Within DD-RSH-CAM, a Hf atom occupying a Ga lattice site in CuAu-I GaAlAs2 (chemically ordered alloy) is found to have a distance from the Hf atom to its nearest neighbour, As (charge +1) of 2.59 Å, a displacement of the Hf atom from the lattice site (charge +1) of 0.03 Å, a distance from the Hf atom to its nearest neighbour, As (charge 0) of 2.57 Å and a displacement of the Hf atom from the lattice site (charge 0) of 0.07 Å.